Computed values

Within r²SCAN with spin–orbit coupling, cubic Cs2PbCdBr6 (Fm-3m) is found to have an energy separation of the spin-split valence bands of 0.00 meV, a VB spin-splitting coefficient α of 0.00 eV Å, a conduction-band spin splitting of 0.00 meV and a conduction-band spin-splitting coefficient α of 0.00 eV Å.